DFT results

When Al(CH3)2Cl adsorbed on Al-terminated RuAl(100) precovered with 1.9 chd per nm² (1.61 nm² cell, chd: 1,3-cyclohexadiene) is calculated with r²SCAN+rVV10//rev-vdW-DF2 (remark: the same calculation in rev-vdW-DF2 missed its lab check on clean surfaces), the E_ads (negative if bound) is -2.04 eV. We ran r²SCAN+rVV10 on CH4 adsorbed on bare Ni(100) (coverage 1.04 per nm², intact) (remark: this method missed its lab check) and found that its adsorption energy E_ads (negative = exothermic) is -0.19 eV. We ran r²SCAN+rVV10//rev-vdW-DF2 on TiCl4(ads) on TiSi2(111) (C54 phase, Si-terminated, precovered with N(CH3)2 at 3.7 × 10¹⁴ cm⁻²) (1.36 nm² cell) (remark: the same calculation in rev-vdW-DF2 missed its lab check on clean surfaces) and found that its E_ads (negative if bound) is -0.76 eV. When H2O2 on O-precovered Ir(111) (9.7 O/nm²) (1.03 nm² cell) is calculated with r²SCAN+rVV10//rev-vdW-DF2 (remark: the same calculation in rev-vdW-DF2 missed its lab check on clean surfaces; the layer rearranges into a higher form than its reference, and a lower one may exist; the search may have missed a lower arrangement of the layer), the E_ads (negative if bound) is -0.60 eV and the change in adsorption energy relative to the clean surface (positive = weaker binding) is 0.24 eV. When the CH(SiI3)CHCHCHCH ring adsorbed on Si/Ti-terminated Ti5Si3(0001) is calculated with rev-vdW-DF2 (remark: this method missed its lab check; the program warned about an electronic state; some starts fell apart, so it may be short-lived), the E_ads (negative if bound) is -2.50 eV and the formation energy with HI(g), SiH4(g), CH4(g) and H2(g) as reference species is 1.31 eV. When AlFI2 at Al-terminated ZrAl3(110) (D0₂₃ phase) is calculated with optB88-vdW//rev-vdW-DF2 (remark: the same calculation in rev-vdW-DF2 missed its lab check), the E_ads (negative if bound) is -2.60 eV and the E_form using solid Al and HF, HI and H2 gases as references is -5.91 eV. When AlH3(N(CH3)3) adsorbed on Al-terminated γ-TiAl(110) precovered with 17.5 Al per nm² (1.37 nm² cell) is calculated with RPBE//rev-vdW-DF2 (remark: the same calculation in rev-vdW-DF2 missed its lab check on clean surfaces), the E_ads (negative if bound) is -0.52 eV and the change in adsorption energy relative to the clean surface (positive = weaker binding) is 0.51 eV. When H2 adsorbed on bare monoclinic HfO2(001) (coverage 0.95 per nm², intact) is calculated with r²SCAN+rVV10 (remark: the surface is metastable, as it has a lower form), the adsorption energy E_ads (negative = exothermic) is -0.27 eV.